Computed values

PBEsol gives Au at the Ag position (site 2 of 2) in Ag$_3$PSe$_4$ in No. 31 (1 in 12) a substitutional energy of 0.31 eV.
SevenNet-l3i5 (machine-learned potential) gives Cu at the Pd position (next to 8 Pd and 4 Ta) in TaPd$_6$Te in No. 123 (1 in 24) a substitutional energy of 0.37 eV.
PBEsol predicts that Pb at the Sn position in RbSnBi in No. 186 (1 in 8) has a substitutional energy of 0.12 eV.
TM predicts that Br at the Se position (8-fold site) in Pd$_3$Se$_2$ in No. 63 (1 in 12) (remark: doubtful: it includes the strain energy of another functional's geometry) has a substitutional energy of 0.49 eV.
MACE-MPA-0 (machine-learned potential) predicts that O at the S position (site 4 of 4) in K$_4$PdP$_2$S$_8$ in No. 2 (1 in 16) (remark: doubtful: it relaxed to a cell whose proportions differ from the given one's by over 8%) has a substitutional energy of -1.76 eV.
HSE06+D3(BJ) predicts that I at the Se position (site 1 of 4) in 4Ha-TaSe$_2$ (1 in 24) has a substitutional energy of 0.00 eV.
r2SCAN predicts that Cl substituting for Se (5-fold site) in Ba2Se3 in I41md (1 in 18) has a substitutional energy of -1.39 eV.
PBEsol predicts that Br at the Te position in Cu$_2$CdSiS$_2$Te$_2$ in No. 5 (1 in 8) has a substitutional energy of 0.50 eV.
r2SCAN+D3(BJ) predicts that As at the Te position (next to 2 Ti and 1 Zr) in ZrTiSe$_3$Te in No. 6 (1 in 4) has a substitutional energy of 1.01 eV.
HSE06 gives Cd at the Au position (next to 10 Au and 2 Sc) in ScAu$_5$ in No. 189 (1 in 30) (remark: doubtful: it includes the strain energy of another functional's geometry) a substitutional energy of -0.31 eV.
r2SCAN gives Y at the Ag position in delafossite AgInO$_2$ (1 in 16) (remark: doubtful) a substitutional energy of -3.50 eV.
vdW-DF2 predicts that Se at the As position in CrAs$_2$ in No. 34 (1 in 24) (remark: doubtful: it includes the strain energy of another functional's geometry) has a substitutional energy of -0.53 eV.
r2SCAN gives B at the Al position (site 2 of 3) in InAl$_5$N$_4$As$_2$ in No. 146 (1 in 10) a substitutional energy of 3.22 eV.
PBEsol gives Sn at the Zr position in t-ZrO$_2$ (1 in 16) a substitutional energy of 5.70 eV.
MACE-MPA-0 (machine-learned potential) predicts that Cl at the N position in Mn$_6$CN$_2$ in No. 162 (1 in 6) has a substitutional energy of 3.50 eV.
HSE06 gives I at the Se position (site 1 of 2) in Pd$_5$Se$_4$ in No. 14 (1 in 16) (remark: doubtful: it includes the strain energy of another functional's geometry) a substitutional energy of 0.57 eV.
r2SCAN+rVV10 predicts that Bi substituting for P (site 1 of 4) in beta-ZnP2 in P21/c (1 in 32) (remark: doubtful: the cell isn't fully relaxed) has a substitutional energy of 1.93 eV.
r2SCAN predicts that Si at the In position in Ba$_4$In$_2$O in No. 141 (1 in 8) has a substitutional energy of 0.64 eV.
r2SCAN predicts that Bi at the Sn position in AuSn$_2$ in No. 15 (1 in 16) has a substitutional energy of 0.17 eV.
PBEsol predicts that Ta substituting for Mo in HfMoSi in P31m (1 in 9) has a substitutional energy of 0.17 eV.
r2SCAN predicts that Al at the Si position (next to 3 Ge, 3 Mo, 2 Si and 2 Ta) in TaMo$_3$Ge$_4$Si$_4$ in No. 6 (1 in 8) has a substitutional energy of 0.60 eV.
PBEsol gives I at the Br position in hexagonal LaBr$_3$ in No. 176 (1 in 18) a substitutional energy of 0.65 eV.
optB88-vdW gives Au at the Ag position in Ca$_3$Ag$_3$As$_2$Sb in No. 157 (1 in 18) (remark: doubtful: it includes the strain energy of another functional's geometry) a substitutional energy of -0.17 eV.
r2SCAN gives Nb substituting for Ta in TaCoSi in F-43m (1 in 8) a substitutional energy of -0.05 eV.
r2SCAN predicts that Sc at the In position (site 2 of 2) in CdIn$_2$Se$_4$ in No. 42 (1 in 8) has a substitutional energy of -2.25 eV.
r2SCAN+rVV10 gives Ni substituting for Pd in PdAg5 in Cmmm (1 in 6) a substitutional energy of 1.21 eV.
LDA predicts that I substituting for S in IrSF in R3m (1 in 16) (remark: doubtful: it includes the strain energy of another functional's geometry) has a substitutional energy of 2.36 eV.
r2SCAN+rVV10 gives Ge at the Al position in L21 ZrCo$_2$Al (1 in 8) a substitutional energy of 0.10 eV.
r2SCAN+SOC gives Sr substituting for Ba in BaLaSi2 in P21/m (1 in 8) (remark: doubtful: it includes the strain energy of another functional's geometry) a substitutional energy of 0.04 eV.
PBEsol predicts that Ta at the Ti position in Ti$_2$SiAs$_3$ in No. 115 (1 in 8) has a substitutional energy of 0.64 eV.
r2SCAN predicts that Cd at the Al position (site 1 of 2) in Ga$_3$AlN$_3$As in No. 8 (1 in 4) has a substitutional energy of 2.63 eV.
r2SCAN+rVV10 predicts that Cd at the Ti position in antiferrodistortive SrTiO$_3$ (1 in 8) has a substitutional energy of 10.84 eV.